Computed values

| Compound | Space group | Case | Functional | Remark | Result |
|---|---|---|---|---|---|
| monoclinic HfO2 | P21/c | Li on Hf's site, net spin 1 μB at charge 0 and 0 μB at charge -1 | DD-r2SCAN + one-dimensional multiphonon theory with HSE06 coupling | the host also self-traps holes; from an extrapolated curve; near or past the s-wave limit, so it only shows fast capture; such values missed their lab check badly, and real capture can be far faster | direct NMP hole capture cross section, 300 K, charge state -1 4e-13 cm² |
| GaInO4Zn | No. 10 | O monovacancy adjacent to an Al-on-Zn substitution (VO–AlZn), cation-ordered structure, O site coordinated by 2 Ga + 2 Zn, average distance 2.03 Å, total magnetic moment 1 μB for q = +2 and 0 μB for q = +1, metastable configuration for q = +2 | HSE06 + one-dimensional multiphonon theory | one charge is never the lowest (negative U); the pair isn't bound at some charges; from an extrapolated curve; near or past the s-wave limit, so it only shows fast capture; such values missed their lab check badly, and real capture can be far faster | electron trapping cross-section at 300 K, direct multiphonon mechanism, trap charge +2 before capture 3.5e-12 cm²; electron trapping cross-section at 150 K, direct multiphonon mechanism, trap charge +2 before capture 5.7e-12 cm²; electron trapping cross-section at 450 K, direct multiphonon mechanism, trap charge +2 before capture 2.6e-12 cm²; electron capture coefficient Cn at 300 K by direct multiphonon capture, initial charge state +2 8.2e-05 cm³/s; Ea of the electron capture cross section around 300 K, defect initially in charge state +2 -0.02 eV |
| 4H-CSi | - | interstitial H atom adjacent to an interstitial H atom (H(i)–H(i)), spin magnetic moments of 1 and 0 μB in charge states -1 and -2, respectively | HISS + one-dimensional multiphonon theory with HSE06 coupling | one charge is never the lowest (negative U); the pair isn't bound at some charges; from an extrapolated curve; other routes probably dominate; such values missed their lab check badly, and real capture can be far faster | direct NMP hole capture cross section, 300 K, charge state -2 5.9e-19 cm² |
| β-N4Si3 | - | As-on-N substitution (AsN), N site in a shell of 3 Si, mean radius 1.74 Å, charge states 0 and -1 with net moments of 0 μB and 1 μB respectively | r2SCAN + one-dimensional multiphonon theory with HSE06 coupling | one charge is never the lowest (negative U); from an extrapolated curve; such values missed their lab check badly, and real capture can be far faster | electron trapping cross-section at 300 K, direct multiphonon mechanism, trap charge 0 before capture 2.8e-17 cm² |
| GaN | - | Ga monovacancy adjacent to a Sn-on-Ga substitution (VGa–SnGa), spin magnetic moments of 3 and 2 μB in charge states +1 and 0, respectively | r2SCAN + one-dimensional multiphonon theory with HSE06 coupling | the spin is unsure; depends on where the coupling is taken; such values missed their lab check badly, and real capture can be far faster | direct NMP hole capture cross section, 300 K, charge state 0 7.1e-15 cm² |
| Si | - | substitutional Co atom (CoSi), spin magnetic moments of 2 and 3 μB in charge states -1 and -2, respectively | r2SCAN + one-dimensional multiphonon theory with HSE06 coupling | one charge would lose its carrier to a band; such values missed their lab check badly, and real capture can be far faster | electron trapping cross-section at 300 K, direct multiphonon mechanism, trap charge -1 before capture 1.1e-18 cm² |